| crystal | system | method | remark | E_seg vs. substitutional solute in bulk Rh (E_seg < 0: segregation favored) [eV] |
|---|---|---|---|---|
| Mo impurity at the Σ9 (221)[1-10] symmetric tilt grain boundary in face-centered cubic Rh | solute swapped for a Rh atom 2.4 Å from the plane of the boundary, one per 0.87 nm² of boundary area | DFT-r2SCAN | this method missed its lab check | 0.22 |
| Mg at the Rh(111)/β-Si3N4(0001) coincidence interface | Rh-site substitutional solute 0.2 Å off the interface plane, 1 solute per 1.56 nm², 25:3 surface-cell ratio, 30° in-plane rotation, Si3N4 under 2% and 2% strain | DFT-r2SCAN | not checked against measurements; an idealized interface, with no sites tried inside the Si3N4 | -0.88 |